When Cl on C's site next to a vacancy of C in 4H-SiC [P63mc] (on the hexagonal site of C and the hexagonal site of C, net spin 1 μB at charge +2 and 0 μB at charge +1, in a metastable form at charge +2) is calculated with DD-r2SCAN, the ΔQ (+2/+1) is 1.50 amu^½ Å and the ΔR_max between charge states +2 and +1 is 0.24 Å.